Task: estimate the HSE06 result for interstitial H near the interface of pseudomorphic Si0.5Ge0.5 on Si(001) (0.0 Å into the Si from interface 1, bonded to 1 Ge + 1 Si at charge +1, bonded to 1 Si at charge -1) (remark: one site in one model; a metastable level; this method missed its lab check; includes rebonding).
Answer: defect transition level above the valence band of Si₀.₅Ge₀.₅ for charge +1 → 0, without lattice relaxation after the transition 0.53 eV, Franck-Condon relaxation energy in charge state 0 after the vertical transition from +1 0.08 eV, defect transition level above the valence band of Si₀.₅Ge₀.₅ for charge 0 → +1, without lattice relaxation after the transition 0.40 eV, Franck-Condon relaxation energy in charge state +1 after the vertical transition from 0 0.06 eV and ΔQ (+1/0) 8.6 amu^½ Å